Computed values

Pt4Cu3 in R3, -1% uniaxial strain along [1-100] by PET-MAD-S 1.6 (machine-learned potential) → elastic strain energy 0.684 meV per atom, applied uniaxial stress (σ > 0 for tension) -1.557 GPa
Cu₂Nb in Fd3̄m by HSE12 → K_0 160 GPa